First-principles data

bare (111) face of copper, reaction C4H9S* + NH3 → BuSH + NH2* at a full inhibitor layer of butanethiol (bound by BuSH → C4H9S* + ½ H2; 6.1 per nm²), 1.48 nm² supercell by RPBE//r2SCAN+rVV10 (remark: r2SCAN+rVV10 missed its lab check on layers' densities and losses; a higher saddle may lie on the way; other bonds change too) → largest barrier from a minimum on the path itself 0.97 eV